First-principles data

1. ordered Ag₂Te₀.₅Se₂.₅ (space group #6): r2SCAN+rVV10 ΔHf -0.04 eV per atom
2. hexagonal potassium fluorogermanate (space group #186): HSE06 with spin-orbit coupling calculated band gap 8.87 eV
3. intermetallic Zr₄Al₅ (space group #139): r²SCAN ρ_calc 4.85 g/cc, formation energy ΔEcp relative to the most competing phases 106 meV/atom, cohesive energy Ec 4.98 eV per atom, electronic density of states at the Fermi level N(EF) 0.65 per eV per atom
4. Sm2TcAl3 (space group P63/mmc): r²SCAN (remark: 4f moments left out) total magnetic moment per atom 0.00 μB per atom
5. yttrium iridium phosphide Y₂Ir₅P₂ (space group #123): r²SCAN ρ_calc 13.75 g/cc, formation energy ΔEcp relative to the most competing phases 11 meV/atom, cohesive energy Ec 6.59 eV per atom, electronic density of states at the Fermi level N(EF) 0.30 per eV per atom
6. platinum boride Pt₆B (space group #15): r²SCAN bulk elastic modulus 248 GPa
7. ordered ZnTe₀.₂₅S₀.₇₅ (space group #215): HSE06 calculated minimum direct band gap 2.30 eV
8. fergusonite lanthanum niobate (space group #15): r2SCANh high-frequency dielectric constant 4.22, lowest optical phonon frequency at Γ 94 cm-1, highest optical phonon frequency for q → 0 including the nonanalytic term 841 cm-1
9. molybdenum sesquioxide (space group #167): r2SCAN+rVV10 ΔHf -1.93 eV per atom
10. Sc6Pd5 (space group Immm), (011) surface: r²SCAN surface energy γ 1.38 J m⁻²
11. Fe2Zn (space group P-3m1): r2SCAN+rVV10 highest magnetic moment on any atom 2.55 Bohr magnetons, μ0M 1.54 T, magnitude of the spin polarisation P at the Fermi energy 28 %, lowest energy among non-FM spin configurations, referenced to FM 70 meV per magnetic atom
12. magnesium cadmium telluride MgCd₂Te₃ (space group #9): r2SCAN+rVV10 dh 0.0 pC/N, maximum shear piezoelectric coefficient 6.1 pC/N, k²_max (thickness-shear mode) 0.86 %